DFT results

Task: estimate the DFT-r2SCAN result for α-Ti [P63/mmc].
Answer: density of states N(E) averaged over approximately EF ± 0.2 eV 0.940 states/eV per atom, mean Fermi velocity ⟨vF⟩ 2.967 10⁵ m/s, arithmetic mean of the Voigt and Reuss shear moduli 52.55 GPa, Young's modulus E in the Hill approximation 137.1 GPa, elastic tensor component C11 187.6 GPa and elastic tensor component C12 89.14 GPa
In the lab, it shows a shear modulus of 44 GPa (alpha, hcp, commercially pure), a Young's modulus of 106 GPa (tensile), a C11 of 162.4 GPa (α, hexagonal close-packed, single crystal, 298 K, adiabatic) and a C12 of 92 GPa (hcp).

Task: estimate the DFT-HSE06 result for cubic YScZnNi [F-43m, #216].
Answer: density of states N(E) averaged over approximately EF ± 0.2 eV 0.523 states/eV per atom and mean Fermi velocity ⟨vF⟩ 5.310 10⁵ m/s

Q: What does WC+SOC give for cubic FeIn [Pm-3m, #221]?
A: The density of states N(E) averaged over approximately EF ± 0.2 eV is 1.335 states/eV per atom, the mean Fermi velocity ⟨vF⟩ is 2.683 10⁵ m/s and the maximum spin magnetic moment on a single atom is 2.215 μ_B.

Q: What does AM05 give for tetragonal Cd₂AgZn [P4mm, #99]?
A: The density of states N(E) averaged over approximately EF ± 0.2 eV is 0.281 states/eV per atom and the mean Fermi velocity ⟨vF⟩ is 11.08 10⁵ m/s.